Computed values

DFT-PBE predicts that Al$_{4}$AsP$_{3}$ (space group R3m) (+2.25% shear strain between [1-100] and [0001]) has a mean distance to the nearest neighbour of 2.392 Å, a shortest distance from Al to its first shell of neighbours of 2.384 Å and a longest distance from Al to its first shell of neighbours of 2.475 Å.

DFT-PBE predicts that zirconium oxide (space group I4$_{1}$/amd) (on the lattice of TiO2) has a mean distance to the nearest neighbour of 1.939 Å and a mean distance from the Zr site to its 6 nearest neighbours of 1.975 Å.